The (112̄0) surface of BaIr₂In₉ (P6/mmm) (top layer 2 In, then 2 In and BaIr₂In₃ and, on the other side, top layer 2 In, then BaIr₂In₃) was studied in r2SCAN, where its surface energy averaged over both terminations equals 0.88 J/m² and its azimuthally averaged mean surface stress (tensile > 0) equals 0.9 N/m.
A randomly mixed alloy of Zr₀.₂₅Sc₀.₇₅Al₃ (Pm3̄m) was studied in r2SCAN, where its mean atomic volume equals 17.0 Å^3/atom.
A vacancy–Be defect pair (Va_As–Be_Al) in AlAs was studied in r2SCAN (remark: the host may rearrange around Be_Al–v_As(-2)), where its trap level Et − Ev (-/2-) equals 1.80 eV.
The (101) surface of MgTiN2 (I41/amd) (ending in MgN over TiN, from the bulk band edges) was studied in HSE06, where its valence band maximum below the vacuum level equals 4.00 eV.
A self-trapped hole in Sr2Zr7O16 (R-3) was studied in r2SCAN, where its trapping energy E_trap equals 0.61 eV, its energy level above the valence band maximum equals 1.77 eV, its distortion energy E_dist equals 1.16 eV and its barrier height for site-to-site hopping equals 0.38 eV.
The (112̄) surface of LiGeTaO₅ (C2/c) (top layer O, then O and Li) was studied in r2SCAN, where its surface energy per unit area equals 1.00 J/m².
A B–Al defect pair (B_Si–Al_Si) in 3C-SiC (F4̄3m) was studied in r2SCAN, where its pairing energy (Al_Si⁻ + B_Si⁻ → (Al_Si–B_Si)²⁻, positive means attraction) equals -0.48 eV.
Within HSE06, the (101) surface of SrMgAsF (P4/nmm) (top layer As, then MgF, from the bulk band edges) is found to have a valence band maximum below the vacuum level of 5.30 eV.